chalcopyrite AgGaSe2 in I-42d, Al substituting for Ga, 1 in 10
functional: HSE
computed maximum bandgap in the neighbourhood of the Fermi energy: 1.501 eV
computed HOMO-LUMO energy gap ΔE_HL: 1.501 eV
experiment: undoped AgGaSe2 (chalcopyrite, I-42d): band gap 1.85 eV